Calculated properties

formula  symmetry  method  result
InCuAt4  I-4  r2SCAN+rVV10  electrons per atom (filled shells, At 6p) 5.2; band centre from the valence band top (filled shells, At 6p) -2.37 eV
CuErO3  Pbcm  r²SCAN  electrons per atom (filled shells, Er 5d) 1.2; band centre from the valence band top (filled shells, Er 5d) -2.98 eV; electrons per atom (filled shells, Cu 3d) 9.0; band centre from the valence band top (filled shells, Cu 3d) -3.04 eV; electrons per atom (filled shells, O 2p) 4.9; band centre from the valence band top (filled shells, O 2p) -2.42 eV
AuFr2Br7  I4/mmm  r2SCAN+rVV10  electrons per atom (filled shells, Au 5d) 9.2; band centre from the valence band top (filled shells, Au 5d) -3.78 eV; electrons per atom (filled shells, Br 4p) 5.3; band centre from the valence band top (filled shells, Br 4p) -1.63 eV
AcCaPH2  Cmcm  r²SCAN  electrons per atom (filled shells, Ac 6d) 1.9; electrons per atom (filled shells, Ac 5f) 0.4; band centre from the valence band top (filled shells, Ac 5f) -2.79 eV; electrons per atom (filled shells, P 3p) 4.4; band centre from the valence band top (filled shells, P 3p) -1.70 eV; electrons per atom (filled shells, H 1s) 1.2
Al2ZnIr2CoZr3  Amm2  r²SCAN  electrons per atom (filled shells, Zr 4d) 3.1; band centre from the Fermi level (filled shells, Zr 4d) -2.60 eV; electrons per atom (filled shells, Co 3d) 8.0; band centre from the Fermi level (filled shells, Co 3d) -1.76 eV; electrons per atom (filled shells, Ir 5d) 8.0; band centre from the Fermi level (filled shells, Ir 5d) -3.19 eV
Pd2P  Fm-3m  r²SCAN  electrons per atom (filled shells, Pd 4d) 9.1; band centre from the Fermi level (filled shells, Pd 4d) -3.78 eV; electrons per atom (filled shells, P 3p) 3.6; band centre from the Fermi level (filled shells, P 3p) -5.28 eV
AmLaO4  R-3m  r²SCAN  electrons per atom (filled shells, La 5d) 1.1; band centre from the Fermi level (filled shells, La 5d) -3.28 eV; electrons per atom (filled shells, La 4f) 0.2; band centre from the Fermi level (filled shells, La 4f) -2.19 eV; electrons per atom (filled shells, Am 6d) 1.3; band centre from the Fermi level (filled shells, Am 6d) -3.74 eV
Nb5Ge3B  P63/mcm  r²SCAN  electrons per atom (filled shells, B 2p) 2.3; band centre from the Fermi level (filled shells, B 2p) -3.59 eV